| Compound | Space group | System | Theory | Remark | Result |
|---|---|---|---|---|---|
| trigonal Hf₄ZrSe₈Te₂ | P3m1 | pressure: 8 GPa | rev-vdW-DF2 | - | density of states within about 0.4 eV of the Fermi level 0.229 states/eV per atom |
| monoclinic Pd₃TaTeSe₇ | Pm | - | HISS | - | density of states within about 0.4 eV of the Fermi level 0.299 states/eV per atom |
| rhombohedral B₃Al₅As₃Bi₅ | R3m | - | WC | - | density of states within about 0.4 eV of the Fermi level 0.122 states/eV per atom |
| orthorhombic Fe₅CoAl₂ | Pbam | using the Fe₅CoGa₂ cell parameters | DFT (PBEsol) | doubtful: two programs disagree under PBEsol | density of states within about 0.4 eV of the Fermi level 0.835 states/eV per atom |
| Ti3VAl2N2 | P3m1 | - | rSCAN | - | density of states within about 0.4 eV of the Fermi level 0.489 states/eV per atom |
| tetragonal TiRh₄ZnCdAl | P4mm | +2% axial strain in the [001] direction | r2SCAN meta-GGA | - | density of states within about 0.4 eV of the Fermi level 0.279 states/eV per atom; energy relative to the unstrained cell 2.768 meV/atom; uniaxial stress, positive in tension 3.208 GPa |
| Pt10PbSi | Pmmm | - | DFT-LDA | - | density of states within about 0.4 eV of the Fermi level 0.800 states/eV per atom |
| orthorhombic WTi₂IrO₈ | Cmm2 | +1.5% axial strain in the [001] direction | DFT-LDA | - | density of states within about 0.4 eV of the Fermi level 0.268 states/eV per atom |